Computed values

- ZrHfO4 (P-4m2): LDA volume 10.7 Å3/atom